Relaxed structures from a DFT study of Ni(PF3) adsorbed on Ni-terminated δ-Ni2Si(100) (axes b < a < c) precovered with 8.6 SiCl per nm²

They can include metastable forms and reference structures, such as a clean host or a free molecule. Learned potentials proposed many of the starting structures, and made any amorphous part.

A slab (Cl9F3Ni49PSi33), relaxed in rev-vdW-DF2 with the first 32 atoms held:
95
Lattice="10.2355 0 0 -0.551 10.2207 0 0 0 25" pbc="T T F"
Ni 0.311 1.679 6
Ni 7.85 4.234 6
Ni 5.154 6.789 6
Ni 2.457 9.344 6
Ni 4.737 0.949 6.646
Ni 2.041 3.504 6.646
Ni 9.58 6.059 6.646
Ni 6.883 8.614 6.646
Si 9.008 0.055 6.872
Si 6.311 2.61 6.872
Si 3.615 5.165 6.872
Si 0.918 7.72 6.872
Si 2.542 1.332 7.232
Si -0.155 3.887 7.232
Si 7.384 6.443 7.232
Si 4.687 8.998 7.232
Ni 8.507 2.226 7.459
Ni 5.81 4.782 7.459
Ni 3.114 7.337 7.459
Ni 0.417 9.892 7.459
Ni 6.777 0.401 8.104
Ni 4.081 2.956 8.104
Ni 1.384 5.511 8.104
Ni 8.923 8.067 8.104
Ni 0.762 2.154 8.508
Ni 8.3 4.709 8.508
Ni 5.604 7.264 8.508
Ni 2.907 9.819 8.508
Ni 9.268 0.329 9.154
Ni 6.571 2.884 9.154
Ni 3.874 5.439 9.154
Ni 1.178 7.994 9.154
Si 9.841 6.321 9.346
Si 7.136 8.883 9.251
Si 4.995 1.231 9.353
Si 2.293 3.77 9.413
Si 8.755 2.534 9.694
Si 3.367 7.622 9.707
Si 0.702 10.151 9.704
Si 6.064 5.045 9.751
Ni 7.65 6.709 9.923
Ni 4.947 9.291 9.92
Ni 2.802 1.593 9.98
Ni 0.1 4.168 9.993
Ni 7.271 0.919 10.629
Ni 4.486 3.441 10.619
Ni 9.376 8.581 10.61
Ni 1.907 5.949 10.655
Ni 0.229 1.596 10.9
Ni 5.105 6.823 10.997
Ni 7.901 4.262 11.081
Ni 2.513 9.383 11.079
Ni 6.881 8.609 11.477
Ni 4.81 0.981 11.676
Ni 1.891 3.354 11.723
Ni 9.645 6.132 11.689
Si 1.023 7.78 11.722
Si 6.328 2.689 11.852
Si 8.952 0.014 11.999
Si 3.545 5.06 12.02
Si 7.399 6.416 12.192
Si 4.646 8.987 12.185
Si 2.635 1.232 12.273
Si 9.98 3.97 12.285
Ni 5.779 4.837 12.35
Ni 0.385 9.896 12.547
Ni 8.488 2.219 12.582
Ni 3.2 7.281 12.623
Ni 6.784 0.212 13.087
Ni 4.014 2.972 13.123
Ni 8.743 8.096 13.101
Si 0.379 1.76 13.202
Ni 1.47 5.393 13.229
Si 5.216 6.721 13.613
Si 9.822 6.34 14.067
Si 5.021 1.261 14.15
Si 6.754 8.488 14.163
Si 7.376 1.963 14.503
Si 2.013 7.248 14.526
Si 0.204 8.784 14.5
Si 2.536 3.881 14.562
Ni 5.613 3.283 15.102
Cl 0.966 2.263 15.215
Cl 5.306 5.562 15.486
Cl 4.011 0.104 15.553
Cl 8.926 5.345 15.651
Cl 8.381 1.348 16.211
Cl 6.714 8.464 16.253
Cl 2.627 7.233 16.501
Cl -0.084 9.338 16.47
Cl 2.696 4.064 16.666
P 5.984 3.111 17.241
F 7.371 3.604 17.8
F 5.858 1.725 17.965
F 5.105 3.96 18.232

A slab (Cl9F3Ni49PSi33), relaxed in rev-vdW-DF2 with the first 32 atoms held:
95
Lattice="10.2355 0 0 -0.551 10.2207 0 0 0 25" pbc="T T F"
Ni 0.311 1.679 6
Ni 7.85 4.234 6
Ni 5.154 6.789 6
Ni 2.457 9.344 6
Ni 4.737 0.949 6.646
Ni 2.041 3.504 6.646
Ni 9.58 6.059 6.646
Ni 6.883 8.614 6.646
Si 9.008 0.055 6.872
Si 6.311 2.61 6.872
Si 3.615 5.165 6.872
Si 0.918 7.72 6.872
Si 2.542 1.332 7.232
Si -0.155 3.887 7.232
Si 7.384 6.443 7.232
Si 4.687 8.998 7.232
Ni 8.507 2.226 7.459
Ni 5.81 4.782 7.459
Ni 3.114 7.337 7.459
Ni 0.417 9.892 7.459
Ni 6.777 0.401 8.104
Ni 4.081 2.956 8.104
Ni 1.384 5.511 8.104
Ni 8.923 8.067 8.104
Ni 0.762 2.154 8.508
Ni 8.3 4.709 8.508
Ni 5.604 7.264 8.508
Ni 2.907 9.819 8.508
Ni 9.268 0.329 9.154
Ni 6.571 2.884 9.154
Ni 3.874 5.439 9.154
Ni 1.178 7.994 9.154
Si 2.292 3.771 9.301
Si 9.833 6.326 9.309
Si 4.997 1.216 9.376
Si 7.133 8.878 9.36
Si 8.776 2.496 9.719
Si 3.391 7.618 9.699
Si 0.667 10.191 9.668
Si 6.072 5.053 9.753
Ni 2.793 1.602 9.951
Ni 0.098 4.157 9.958
Ni 7.644 6.717 9.954
Ni 4.956 9.269 9.989
Ni 4.543 3.379 10.598
Ni 1.831 6.038 10.59
Ni 9.451 8.53 10.626
Ni 7.185 0.929 10.655
Ni 2.356 9.306 10.922
Ni 5.161 6.863 11.037
Ni 0.377 1.686 11.096
Ni 7.885 4.175 11.089
Si 9.039 0.083 11.632
Ni 2.066 3.573 11.569
Ni 9.563 6.05 11.589
Ni 4.665 0.837 11.67
Ni 6.938 8.617 11.72
Si 3.633 5.202 11.806
Si 6.29 2.616 12.018
Si 0.926 7.671 11.964
Si 2.57 1.47 12.239
Si -0.16 3.922 12.25
Si 7.352 6.371 12.238
Ni 5.781 4.792 12.327
Si 4.786 8.931 12.286
Ni 8.536 2.211 12.582
Ni 3.14 7.362 12.601
Ni 0.471 9.896 12.654
Ni 1.454 5.49 13.05
Ni 4.153 2.973 13.112
Ni 8.938 7.917 13.112
Si 2.607 9.439 13.235
Ni 6.567 0.59 13.256
Si 0.195 1.557 13.547
Si -0.271 6.243 14.112
Si 7.09 8.936 14.053
Si 4.894 4.752 14.395
Si 8.264 1.089 14.599
Si 5.014 1.583 14.633
Si 2.951 6.194 14.573
Si 9.463 9.512 14.57
Ni 2.88 3.953 15.08
Cl 1.137 2.446 15.251
Cl 3 10.118 15.273
Cl 6.234 8.124 15.753
Cl 6.306 4.773 15.903
Cl 9.394 5.556 15.962
Cl 2.718 7.22 16.381
Cl 8.406 1.767 16.537
Cl -0.147 9.247 16.511
Cl 5.3 1.781 16.716
P 2.811 4.072 17.215
F 1.587 4.786 17.907
F 2.653 2.692 17.968
F 3.965 4.69 18.08

A slab (Cl9F3Ni49PSi33), relaxed in rev-vdW-DF2 with the first 32 atoms held:
95
Lattice="10.2355 0 0 -0.551 10.2207 0 0 0 25" pbc="T T F"
Ni 0.311 1.679 6
Ni 7.85 4.234 6
Ni 5.154 6.789 6
Ni 2.457 9.344 6
Ni 4.737 0.949 6.646
Ni 2.041 3.504 6.646
Ni 9.58 6.059 6.646
Ni 6.883 8.614 6.646
Si 9.008 0.055 6.872
Si 6.311 2.61 6.872
Si 3.615 5.165 6.872
Si 0.918 7.72 6.872
Si 2.542 1.332 7.232
Si -0.155 3.887 7.232
Si 7.384 6.443 7.232
Si 4.687 8.998 7.232
Ni 8.507 2.226 7.459
Ni 5.81 4.782 7.459
Ni 3.114 7.337 7.459
Ni 0.417 9.892 7.459
Ni 6.777 0.401 8.104
Ni 4.081 2.956 8.104
Ni 1.384 5.511 8.104
Ni 8.923 8.067 8.104
Ni 0.762 2.154 8.508
Ni 8.3 4.709 8.508
Ni 5.604 7.264 8.508
Ni 2.907 9.819 8.508
Ni 9.268 0.329 9.154
Ni 6.571 2.884 9.154
Ni 3.874 5.439 9.154
Ni 1.178 7.994 9.154
Si 2.292 3.77 9.342
Si 4.996 1.219 9.406
Si 9.833 6.325 9.355
Si 7.135 8.874 9.354
Si 8.773 2.499 9.741
Si 6.07 5.06 9.744
Si 3.398 7.609 9.695
Si 0.669 10.19 9.687
Ni 2.805 1.611 9.961
Ni 0.109 4.166 9.957
Ni 7.649 6.715 9.975
Ni 4.954 9.274 9.98
Ni 7.18 0.898 10.623
Ni 4.544 3.382 10.62
Ni 1.825 6.035 10.602
Ni 9.422 8.521 10.608
Ni 2.41 9.315 10.88
Ni 0.405 1.731 11.028
Ni 7.871 4.234 11.036
Ni 5.197 6.89 11.033
Si 9.099 0.136 11.667
Ni 4.637 0.849 11.743
Ni 2.08 3.579 11.69
Si 3.679 5.255 11.709
Ni 9.584 6.002 11.689
Ni 6.974 8.661 11.708
Si 0.904 7.696 11.913
Si 6.317 2.61 11.974
Si 2.47 1.442 12.245
Si -0.178 3.829 12.244
Ni 5.803 4.789 12.338
Si 7.353 6.4 12.269
Si 4.819 8.947 12.274
Ni 8.516 2.206 12.406
Ni 3.122 7.434 12.508
Ni 0.458 9.877 12.527
Ni 1.476 5.525 13.125
Ni 8.94 7.968 13.107
Ni 6.693 0.54 13.207
Ni 4.215 2.92 13.188
Si 2.57 9.497 13.196
Si 2.292 3.699 14.12
Si -0.297 6.316 14.115
Si 7.166 8.97 14.086
Si 8.553 1.231 14.419
Si 5.018 4.897 14.402
Si 3.14 6.345 14.457
Si 9.587 9.669 14.478
Si 5.164 1.41 14.562
Cl 0.997 2.505 15.28
Cl 3.063 10.051 15.263
Ni 3.919 3.229 15.633
Cl 6.282 8.207 15.796
Cl 9.393 5.606 15.959
Cl 6.255 4.916 16.087
Cl 8.391 1.899 16.381
Cl 2.762 7.046 16.382
Cl -0.04 9.29 16.428
Cl 5.338 1.725 16.751
P 3.009 3.814 17.514
F 1.624 4.522 17.722
F 2.727 2.545 18.405
F 3.872 4.638 18.537

A slab (Cl9Ni48Si33), relaxed in rev-vdW-DF2 with the first 32 atoms held:
90
Lattice="10.2355 0 0 -0.551 10.2207 0 0 0 25" pbc="T T F"
Ni 0.311 1.679 6
Ni 7.85 4.234 6
Ni 5.154 6.789 6
Ni 2.457 9.344 6
Ni 4.737 0.949 6.646
Ni 2.041 3.504 6.646
Ni 9.58 6.059 6.646
Ni 6.883 8.614 6.646
Si 9.008 0.055 6.872
Si 6.311 2.61 6.872
Si 3.615 5.165 6.872
Si 0.918 7.72 6.872
Si 2.542 1.332 7.232
Si -0.155 3.887 7.232
Si 7.384 6.443 7.232
Si 4.687 8.998 7.232
Ni 8.507 2.226 7.459
Ni 5.81 4.782 7.459
Ni 3.114 7.337 7.459
Ni 0.417 9.892 7.459
Ni 6.777 0.401 8.104
Ni 4.081 2.956 8.104
Ni 1.384 5.511 8.104
Ni 8.923 8.067 8.104
Ni 0.762 2.154 8.508
Ni 8.3 4.709 8.508
Ni 5.604 7.264 8.508
Ni 2.907 9.819 8.508
Ni 9.268 0.329 9.154
Ni 6.571 2.884 9.154
Ni 3.874 5.439 9.154
Ni 1.178 7.994 9.154
Si 7.132 8.88 9.23
Si 9.847 6.321 9.35
Si 4.996 1.23 9.363
Si 2.291 3.772 9.398
Si 8.754 2.535 9.692
Si 3.364 7.627 9.701
Si 0.7 10.154 9.707
Si 6.062 5.049 9.755
Ni 7.654 6.703 9.908
Ni 4.948 9.291 9.929
Ni 2.799 1.592 9.98
Ni 0.096 4.17 9.99
Ni 7.272 0.927 10.628
Ni 4.483 3.432 10.604
Ni 9.394 8.564 10.604
Ni 1.909 5.956 10.662
Ni 0.214 1.599 10.915
Ni 5.097 6.861 10.992
Ni 7.922 4.265 11.083
Ni 2.516 9.382 11.085
Ni 6.909 8.588 11.44
Ni 4.83 0.958 11.689
Ni 1.881 3.369 11.682
Ni 9.663 6.127 11.698
Si 1.039 7.783 11.749
Si 6.334 2.701 11.85
Si 8.968 0.006 11.972
Si 3.54 5.061 12.021
Si 7.412 6.425 12.184
Si 4.662 8.972 12.212
Si 2.633 1.24 12.268
Si 9.993 3.969 12.297
Ni 5.776 4.865 12.258
Ni 8.492 2.21 12.602
Ni 0.394 9.912 12.554
Ni 3.223 7.276 12.667
Ni 6.844 0.142 13.057
Ni 3.987 2.957 13.057
Ni 8.767 8.092 13.088
Si 0.39 1.778 13.242
Ni 1.501 5.377 13.269
Si 5.238 6.663 13.688
Si 5.038 1.32 14.099
Si 9.843 6.344 14.08
Si 6.779 8.449 14.167
Si 7.305 1.895 14.446
Si 0.215 8.801 14.501
Si 2.642 3.866 14.621
Si 2.023 7.243 14.567
Cl 0.913 2.317 15.264
Cl 5.368 5.455 15.408
Cl 4.107 0.228 15.605
Cl 8.93 5.402 15.678
Cl 6.735 8.574 16.247
Cl 7.84 2.031 16.426
Cl -0.187 9.467 16.413
Cl 2.596 7.178 16.55
Cl 2.984 3.886 16.699
